DFT results

DFT-HSE06 gives a Bi_{Y} center in bixbyite yttrium(III) oxide (charge +1, spin 1/2, on the Y site with 6 O at a mean 2.28 Å, about S6 symmetry, nucleus: Y with 6 O at 2.24 to 2.33 Å, 4.03 Å from the atom with the most spin, mean of 6 alike) (remark: this charge is never the stable one; the isotropic part lacks core polarization) a ⁸⁹Y isotropic hyperfine coupling constant of -1.15 MHz and an A_dip(⁸⁹Y) (A∥ = A_iso + 2A_dip) of -0.33 MHz.